Ni₂PO₅ (space group Fddd) was studied in LDA, where its density of states within about 0.4 eV of the Fermi level equals 0.313 states/eV per atom and its largest spin moment on one atom equals 1.149 μB.

Within r²SCAN, Ni₃CoFe₁₂ (space group Pm3̄m) is found to have an energy of mixing from Fe3Co and Fe3Ni in the Fm-3m structure of -8.795 meV/atom, a Poisson's ratio (Hill average) of 0.275, a longitudinal speed of sound in a polycrystal of 6.359 km/s, a transverse speed of sound in a polycrystal of 3.541 km/s and an elastic Debye temperature of 519.4 K.